Calculated properties

oxidative addition reaction Rh(acac)(g) + HI(g) → RhH(acac)I(g), acac: acetylacetonate; ωB97M-V//ωB97X-D3(BJ) (remark: this method missed its lab check on transition metals' reaction enthalpies; a ground state's spin is unsure); reaction enthalpy at 298 K: -174.1 kJ/mol; Gibbs energy of reaction at 100 °C and 1 bar: -115.2 kJ/mol; Gibbs energy of reaction at 200 °C and 1 bar: -98.8 kJ/mol; Gibbs energy of reaction at 300 °C and 1 bar: -82.5 kJ/mol; Gibbs energy of reaction at 400 °C and 1 bar: -66.1 kJ/mol
gas-phase reaction SiCl3(CH2CH2CH3) + SiH3NHSiH3 → SiCl2(N(SiH3)2)(CH2CH2CH3) + HCl, second reactant: a molecular model of an imide bridge; surface modeled: silicon nitride; r2SCAN-D4//ωB97X-D3(BJ) (remark: not checked against measurements); reaction enthalpy at 298 K: 18.6 kJ/mol